{"formula": "Ti2CO", "sg": "R-3m", "case": "(11-20) surface, 4.5 Å film", "xc": "PBEsol", "surface energy γ [J/m²]": 2.97}
{"formula": "CsYAg8", "sg": "C2/m", "case": "(010) surface, 9.4 Å film", "xc": "LDA", "remark": "doubtful: it includes the strain energy of another functional's geometry", "surface energy γ [J/m²]": 0.82}
{"formula": "(001)-oriented W2MoSi6 surface", "sg": "No. 21", "case": "d_slab = 13.3 Å", "xc": "PET-OMat-S (machine-learned potential)", "surface energy γ [J/m²]": 1.64}
{"formula": "L12 Fe3Pd", "sg": "Pm-3m", "case": "(111) surface, 8.5 Å film", "xc": "PBEsol", "surface energy γ [J/m²]": 2.17}
{"formula": "(110)-oriented Na2S surface", "sg": "No. 225", "case": "d_slab = 6.8 Å", "xc": "PBE+D3(BJ)", "remark": "doubtful: it includes the strain energy of another functional's geometry", "surface energy γ [J/m²]": 0.62}
{"formula": "(11-20)-oriented KO3Br surface", "sg": "No. 160", "case": "d_slab = 11.8 Å", "xc": "PBE+D4", "surface energy γ [J/m²]": 0.23}
{"formula": "(010)-oriented CoNiGe2 surface", "sg": "No. 26", "case": "d_slab = 17.8 Å", "xc": "PET-OMAD-S (machine-learned potential)", "surface energy γ [J/m²]": 2.12}
{"formula": "(11-20)-oriented Ga3Al2P5 surface", "sg": "No. 160", "case": "d_slab = 5.8 Å", "xc": "PBE", "surface energy γ [J/m²]": 0.86}
{"formula": "(110)-oriented body-centered cubic Mo surface", "case": "d_slab = 11.1 Å", "xc": "PBEsol", "surface energy γ [J/m²]": 3.19, "expt.": "Mo (Im-3m): mean surface energy 1.96 J/m² (solid at melting point)"}
{"formula": "(0001)-oriented rhombohedral Sb surface", "case": "d_slab = 7.4 Å", "xc": "LDA", "surface energy γ [J/m²]": 0.37}
{"formula": "(0001)-oriented Ni3Sn surface", "sg": "No. 194", "case": "d_slab = 8.5 Å", "xc": "optB88-vdW", "remark": "doubtful: it includes the strain energy of another functional's geometry", "surface energy γ [J/m²]": 1.66}
{"formula": "(001)-oriented pyrite-type IrO2 surface", "case": "d_slab = 7.3 Å", "xc": "PBE", "remark": "doubtful: it includes the strain energy of another functional's geometry", "surface energy γ [J/m²]": 1.86}
{"formula": "(001)-oriented TiVSi4 surface", "sg": "No. 13", "case": "d_slab = 11.5 Å", "xc": "MS2", "remark": "doubtful: it includes the strain energy of another functional's geometry", "surface energy γ [J/m²]": 2.06}
{"formula": "(11-20)-oriented In2NP surface", "sg": "No. 160", "case": "d_slab = 3.8 Å", "xc": "PBEsol", "surface energy γ [J/m²]": 0.52}
{"formula": "(11-20)-oriented ilmenite-type MgSnO3 surface", "sg": "No. 148", "case": "d_slab = 10.7 Å", "xc": "rigid-ion Morse (force field)", "surface energy γ [J/m²]": 1.93}
{"formula": "fluorite-type LaH2", "sg": "Fm-3m", "case": "(110) surface, 4.0 Å film", "xc": "LDA", "remark": "doubtful: it includes the strain energy of another functional's geometry", "surface energy γ [J/m²]": 1.01}